Computed values

## otherwise H-covered 4H-SiC(0001) with bilayer steps, reaction F* + H* → HF(g) (recombinative desorption) at two neighbouring atoms of a step's edge (C-F and C-H), 2.62 nm² cell
r2SCAN+rVV10 results
remark: other bonds change too; the surface rearranged as it relaxed
change in activation barrier due to zero-point energy: -0.20 eV
change in the reaction energy on including ZPE, with the products fully separated: -0.13 eV

## ZnEt2 adsorbed on Si0.5Ge0.5(100)-(2×1), with one H on each dimer atom, coverage 0.82 per nm², intact
RPA@PBEsol//r2SCAN+rVV10 results
remark: not checked against measurements; one random arrangement of the alloy; at best metastable, as a reacted form is lower in r2SCAN+rVV10
adsorption energy (negative if bound): -0.38 eV

## In-Ga-Zn oxide (amorphous, 1:4:1 metal atomic ratio), O atom (bonded to 1 In and 2 Ga; 3.27 Å from the defect) at an O vacancy holding two H (charge +2; as one H on metal and a hydroxyl; the missing O was bonded to 1 In and 2 Ga; nearest metals Ga at 1.6 Å, Ga at 2.0 Å, In at 2.6 Å, Ga at 3.2 Å and Ga at 3.3 Å)
HSE06 on r2SCAN geometries results
remark: such values missed their lab check; a learned potential made the glass
oxygen-17 quadrupolar coupling C_Q: 5.12 MHz

## low-density a-InGaZnO₄ model with ρ = 5.53 g·cm⁻³, O atom (bonded to 2 Ga and 1 Zn at 1.81 to 2.01 Å), melt-quench model no. 6, without defects
LAK on r2SCAN geometries results
remark: such values missed their lab check; a learned potential made the glass
oxygen-17 quadrupolar coupling C_Q: 4.48 MHz

## Cp adsorbed on Hf/N-terminated HfN(100)
r2SCAN+rVV10//rev-vdW-DF2 results
remark: the same calculation in rev-vdW-DF2 missed its lab check; the program warned about an electronic state
energy of formation from CH₄(g) and H₂(g): 4.45 eV

## clean TiN(100), inhibitor layer of 1-hexyne (bound by BuCCH → C6H9* + ½ H2), 1.78 nm² supercell, coverage of 0.6 molecules/nm²
r2SCAN+rVV10 results
remark: its electronic state is in doubt
projected vdW area of the molecules per unit surface area, overlaps counted once: 0.17
maximum gap diameter, d_max: 12.1 Å
mean z_top of the molecules above the surface: 5.5 Å

## gas-phase dissociation HfCl3(OMe) → HfCl3 + OCH3
PBE0-D3(BJ)//ωB97X-D3(BJ) results
remark: not checked against measurements
D_0: 5.18 eV

## silicon–hafnium neutral-atom pair in isolation, state: lowest found, energy reference: free atoms
scalar-relativistic Hartree-Fock results
remark: not checked against measurements
two-body interaction energy at 0.6 Å separation: 784.2 eV
two-body interaction energy at 0.7 Å separation: 461.1 eV
two-body interaction energy at 0.8 Å separation: 290.5 eV